DFT results

Within r2SCAN+U, Li2Ni3O6 (P-1, no. 2) is found to have an electron mass (at 31° from [1−11]) of 1.1 m_e, an electron mass (at 19° from [11−1]) of 1.7 m_e and an electron mass (at 12° from [011]) of 2.4 m_e.
Within DFT (r2SCAN), BaNiRhZn (R3m, no. 160) is found to have a net moment of 0.09 μB/atom.
Within r2SCAN+U, Sc2CrSbO8 (Cmmm, no. 65) is found to have a gap slope with pressure of 11.3 meV/GPa, a theoretical gap slope with log volume of -2.23 eV, a theoretical least direct gap slope with log volume of -2.13 eV, a log moment slope with log volume of 1.52 and a hydrostatic bulk modulus of 197 GPa.
layered perovskite potassium tetrafluoronickelate(II) was studied in GW (G0W0 from r2SCAN), where its theoretical least direct gap equals 7.05 eV, its theoretical band gap with spin-orbit coupling equals 7.00 eV, its quasiparticle weight at valence top equals 0.72 and its quasiparticle weight at conduction bottom equals 0.88.
Within DFT (r2SCAN), TaAgAl (P2_1/m, no. 11) is found to have an absorption of a small sphere in water (400 to 700 nm) of 13 μm²/μm³ and an absorption of a small sphere in water (700 to 1350 nm) of 5.6 μm²/μm³.
Within DFT (r2SCAN), Ti4MoNi3 (Pmmm, no. 47) is found to have a plasma frequency of 3.31 eV, a rms Fermi velocity of 2.45 ×10⁵ m/s, a resistivity times mean free path of 12.5 ×10⁻¹⁶ Ω m², a lowest plasma frequency of 2.74 eV, a highest plasma frequency of 3.69 eV and a resistivity times mean free path along best axis of 10.4 ×10⁻¹⁶ Ω m².
Cs2NaTlF6 (Fm-3m, no. 225) was studied in DFT (r2SCAN), where its shear modulus equals 21.1 GPa, its Young's modulus equals 53.7 GPa, its Poisson ratio equals 0.27, its density equals 5.55 g/cm³, its hydrostatic bulk modulus equals 39.4 GPa and its universal anisotropy index equals 0.00.
Nb14RhZn (Cmmm, no. 65) was studied in DFT (r2SCAN), where its states at the Fermi level equals 0.85 per eV per atom.
Within r2SCAN+U, AgPdCrO4 (Imma) is found to have an electrons per atom (filled shells, Ag 4d) of 9.7, a band centre from the valence band top (filled shells, Ag 4d) of -1.98 eV, an electrons per atom (filled shells, Pd 4d) of 8.0, a band centre from the valence band top (filled shells, Pd 4d) of -3.97 eV, an electrons per atom (filled shells, Cr 3d) of 4.1 and a band centre from the valence band top (filled shells, Cr 3d) of -2.35 eV.
Pd5AgAs (P4/mmm) was studied in DFT (r2SCAN), where its unscreened plasma energy of free electrons equals 5.19 eV, its least unscreened plasma energy over polarisations equals 5.10 eV, its plasmonic quality −ε1/ε2 at 633 nm equals 0.30, its sunlight absorbed by an opaque piece equals 37 %, its daylight through a 10 nm film equals 27 % and its width of hyperbolic range equals 0.00 eV.
Cu2HfSe3 (C2/m, no. 12) was studied in DFT (r2SCAN), where its distance to the next valence band equals 0.02 eV.
Within DFT (r2SCAN), SrZrTiIr2 (I-4m2) is found to have a resistivity times mean free path along worst axis of 21.7 ×10⁻¹⁶ Ω m².